Computed values

r2SCAN+rVV10 gives ZrWSeTe3 (space group P3m1, no. 156) (remark: without LO-TO splitting) a highest phonon wavenumber at q = 0 (without LO–TO splitting) of 264 cm⁻¹.

DFT-PBEsol gives InAl2B2As5 (space group R3m) a mean atomic volume of 20.0 Å³ per atom.

AM05 predicts that SrIr2As2 (space group I4/mmm, no. 139) (on the lattice of SrNi2As2) (remark: doubtful: it relaxed to a cell whose proportions differ from the given one's by over 8%) has a computed energy gap of 0.00 eV.

optPBE-vdW gives SrCu2 (space group Fd-3m, no. 227) a mean atomic volume of 20.2 Å³ per atom.